Simulation summary

Formula & Space group & System & Theory & Remark & Result \\
\hline
Na3NbSe4 & Pmn2_1 & - & r²SCAN+rVV10 & - & cell volume per atom 29.4 Å³ per atom \\
CaZn3 & P6_3/mmc & - & r2SCAN & - & ΔHf -0.20 eV/atom \\
Na2Ge3O7 & Cmc21 & gap: G0W0 & the Bethe-Salpeter equation (on r²SCAN's bands) & - & lowest singlet exciton binding energy from the Bethe–Salpeter equation 0.910 eV; splitting between the lowest singlet and the lowest bright exciton 0.000 meV; energy of the first non-dark singlet exciton relative to the lowest singlet 0.000 meV; total oscillator strength per unit volume of the lowest-energy bright exciton 0.50 per nm³; polarization-maximized oscillator strength of the lowest bright excitonic transition 1.5 per nm³; exciton singlet–triplet splitting 247.6 meV \\
Mg6IrGe2H6 & P-3m1 & - & r2SCAN & - & total magnetic moment per atom 0.00 μ_B/atom \\
ThRh3C & Pm-3m & - & r²SCAN, for the best-conducting or the mean polarisation & - & lowest plasmon energy for the most conductive or the average polarisation 12.11 eV \\
TiO & P-62m & - & r²SCAN+rVV10 & - & hyperbolic window width ΔE 0.00 eV; chroma C* 3; lightness in CIE L*a*b* colour space 80; a* (+ red, − green) -3; color coordinate b* 1; minimum plasma frequency over polarization directions 1.92 eV \\
Br3F & Cm & - & r²SCAN+rVV10 with independent particles and HSE06's gap, where absorption reaches 1 per μm & by direct transitions alone, 0.12 eV above the indirect gap & photon energy at which the absorption coefficient reaches 1 μm⁻¹ 3.08 eV \\
RbCd2SbBr2 & P-4m2 & - & DD-RSH-CAM with spin-orbit coupling & - & calculated DD-RSH-CAM Eg(min. direct) − Eg(fundamental) 0.16 eV \\